Calculated properties

Calculations on a (110) superlattice of perovskite SrTiO3 and CaTiO3 (1 and 3 cation planes in turn, stress-free, space group Pcc2, pseudocubic axes a ≤ b) with PBEsol on r2SCAN+rVV10 geometries (remark: not checked against measurements) yield a mean Born effective charge Z*$_{aa}$ of Sr of 2.49 e, a mean Sr BEC along b of 2.49 e, a site-averaged BEC of Sr along c of 2.58 e, a mean Born effective charge Z*$_{aa}$ of Ca of 2.49 e, a mean Ca BEC along b of 2.49 e and a site-averaged BEC of Ca along c of 2.56 e. Calculations on perovskite (SrTiO$_3$)_8 containing 4 substitutional Ba at Sr positions (one quasi-random cell, (111) film clamped to the lattice of SrRuO3, space group Cc, pseudocubic axes a ≤ b ≤ c) with PBEsol on r2SCAN+rVV10 geometries (remark: not checked against measurements; for one orientation of the dopants) yield a mean Born effective charge Z*$_{aa}$ of Sr of 2.59 e, a mean Sr BEC along b of 2.59 e, a site-averaged BEC of Sr along c of 2.58 e, a mean Born effective charge Z*$_{aa}$ of Ba of 2.77 e, a mean Ba BEC along b of 2.77 e and a site-averaged BEC of Ba along c of 2.79 e. Calculations on (In, Nb) co-doped SrZrO$_3$ perovskite (1 In and 1 Nb on Zr sites per 8 f.u.) (most stable configuration found, fully relaxed, P$\bar{1}$ symmetry, pseudocubic a ≤ b ≤ c) with PBEsol on r2SCAN+rVV10 geometries (remark: not checked against measurements) yield a mean Born effective charge Z*$_{aa}$ of Sr of 2.46 e, a mean Sr BEC along b of 2.51 e, a site-averaged BEC of Sr along c of 2.55 e, a mean Born effective charge Z*$_{aa}$ of Zr of 5.94 e, a mean Zr BEC along b of 5.92 e and a site-averaged BEC of Zr along c of 5.92 e. Calculations on perovskite SrZrO3 with 2 Bi for Sr and 1 Sr vacancy in 8 formula units (lowest arrangement found, stress-free, space group Pm, pseudocubic axes a ≤ b ≤ c) with PBEsol on r2SCAN+rVV10 geometries (remark: not checked against measurements) yield a mean Born effective charge Z*$_{aa}$ of Sr of 2.51 e, a mean Sr BEC along b of 2.57 e, a site-averaged BEC of Sr along c of 2.61 e, a mean Born effective charge Z*$_{aa}$ of Bi of 5.04 e, a mean Bi BEC along b of 3.40 e and a site-averaged BEC of Bi along c of 4.24 e.